Computed values

Formula; Case; Theory; Remark; E_form at the most stable site (OH beside 2 trapped e⁻, q = -1) [eV]
low-density amorphous InGaZnO₄ (mass density 5.53 g/cm³) containing an H_i defect; simulation cell of 168 atoms, sample ID 1, Fermi level at the conduction band bottom, energies vs. ½H₂; HISS; "a learned potential made the glass; not checked against measurements; includes a lasting rearrangement of the glass"; -0.40